Simulation summary

When a surface N atom (bonded to 2 H, and to Mo of the adsorbate; donating 2 H bonds to N; 1.0 Å above the adsorbate-free surface's top heavy atom) beside reacted MoF6 (split into F5H2MoN (with NH2 from the slab, with no bond to the surface) and F (on Si)) on NH2/NH-terminated β-Si3N4(0001) with 6.0 NH2 nm⁻² and 6.0 NH nm⁻² (θ = 0.67 nm⁻²) is calculated with r2SCAN ΔSCF on r2SCAN+rVV10 geometries (remark: its lab check passed, but had no case like this; other products may be lower; less sure, as electrons probably drifted into a level that the hole pulls down), the N 1s BE (vs. E_vac of the adsorbate-free surface, one-point calibration to experiment) is 402.08 eV, the XPS chemical shift of N 1s from the substrate component is 1.66 eV and the final-state contribution to the N 1s core-level shift relative to the substrate peak is -0.17 eV.

We ran r2SCAN ΔSCF on r2SCAN+rVV10 geometries on an N atom (bonded to 3 Ru of the surface) of adsorbed atomic N on O(2×2)/Ru(0001) surface with hcp-site O at 1/4 ML coverage (θ = 0.99 nm⁻²) and found that its N 1s core-level binding energy (CLBE, Fermi-level reference, aligned to one measured peak) is 396.86 eV.

We ran PBEsol ΔSCF on r2SCAN+rVV10 geometries on an N atom (in C6H14NSi; bonded to 2 C and Si; accepting an H bond from O) of the adsorbed product of the step O-H* + SiMe3(NC4H8) → O-SiMe2(NC4H8)* + CH4 on OH-terminated α-cristobalite SiO2(101) bearing 4.9 single Si–OH groups per square nanometer (θ = 0.61 nm⁻²) (remark: its lab check passed, but had no case like this; the product may have lower forms) and found that its N 1s BE (vs. E_vac of the adsorbate-free surface, one-point calibration to experiment) is 404.43 eV.

When an N atom (in C11H24HfN3; bonded to 2 C and Hf; one of 2 alike) of reacted HfCp(NMe2)3 (split into C9H17HfN2 (on O) and C2H7N (with H from the slab, with no bond to the surface)) on amorphous HfO2 with 6.7 OH per nm² (coverage 0.84 per nm²) is calculated with PBEsol ΔSCF on r2SCAN+rVV10 geometries (remark: its lab check passed, but had no case like this; one small patch, and a learned potential made the glass; other products may be lower), the N 1s BE (vs. E_vac of the adsorbate-free surface, one-point calibration to experiment) is 401.51 eV.

We ran PBEsol ΔSCF on r2SCAN+rVV10 geometries on an N atom (bonded to 2 C and Sn; one of 2 alike) of intact adsorbed Sn(NMe2)4 on Ir(111)-(2×2)-O (θ = 1/4, fcc sites) (θ = 0.98 nm⁻²) (remark: its lab check passed, but had no case like this; partly dissociated, with a bond stretched by over 18%) and found that its N 1s core-level binding energy (CLBE, Fermi-level reference, aligned to one measured peak) is 397.51 eV.

We ran r2SCAN ΔSCF on r2SCAN+rVV10 geometries on an N atom (in C2H6N; bonded to 2 C, and to Si of the surface) of reacted Ta(NMe2)5 (split into C8H24N4Ta (on Co and Si) and C2H6N (on Si)) on bare CoSi2(111), ending in a Si-Co-Si trilayer (coverage 0.91 per nm²) (remark: its lab check passed, but had no case like this; other products may be lower) and found that its N 1s core-level binding energy (CLBE, Fermi-level reference, aligned to one measured peak) is 398.01 eV.

When an N atom (bonded to 2 C and Hf; one of 2 alike) of intact adsorbed Hf(NMe2)4 on pristine Al(111) (θ = 0.91 nm⁻²) is calculated with r2SCAN ΔSCF on r2SCAN+rVV10 geometries (remark: its lab check passed, but had no case like this; the hole is probably overscreened in this small cell; a charge-transfer final state, so the main line may lie higher), the N 1s core-level binding energy (CLBE, Fermi-level reference, aligned to one measured peak) is 398.61 eV.

We ran PBEsol ΔSCF on r2SCAN+rVV10 geometries on an N atom (bonded to 2 C and Si, and to W of the surface; one of 2 alike) of intact adsorbed SiMe2(NMe2)2 on pristine W(110) (θ = 0.88 nm⁻²) (remark: its lab check passed, but had no case like this; at best metastable, as a reacted form is lower) and found that its N 1s core-level binding energy (CLBE, Fermi-level reference, aligned to one measured peak) is 399.97 eV.

We ran PBEsol ΔSCF on r2SCAN+rVV10 geometries on an N atom (in C6H18HfN3; bonded to 2 C and Hf; one of 3 alike) of the adsorbed product of the step N-H* + Hf(NMe2)4 → N-Hf(NMe2)3* + HNMe2 on AlN(10-10) with one NH2 adsorbed at each top-layer Al site and one H at each top-layer N site (θ = 1.08 nm⁻²) (remark: its lab check passed, but had no case like this; the product may have lower forms) and found that its N 1s BE (vs. E_vac of the adsorbate-free surface, one-point calibration to experiment) is 401.52 eV and its XPS chemical shift of N 1s from the substrate component is 0.57 eV.

When an N atom (bonded to O and N, and to Si of the surface) of intact adsorbed N2O on bare Si(100), with buckled dimers (p(2×2)) (coverage 0.85 per nm²) is calculated with PBEsol ΔSCF on r2SCAN+rVV10 geometries (remark: at best metastable, as a reacted form is lower; less sure, as electrons probably drifted into a level that the hole pulls down), the N 1s BE (vs. E_vac of the adsorbate-free surface, one-point calibration to experiment) is 406.80 eV.

When an N atom (bonded to 2 H and C, and to Al of the surface) of intact adsorbed MeNH2 on amorphous Al2O3 with 7.2 OH per nm² (coverage 0.90 per nm²) is calculated with HSE06 ΔSCF on r2SCAN+rVV10 geometries (remark: one small patch, and a learned potential made the glass; the surface is metastable, as it has a lower form), the N 1s BE (vs. E_vac of the adsorbate-free surface, one-point calibration to experiment) is 406.28 eV.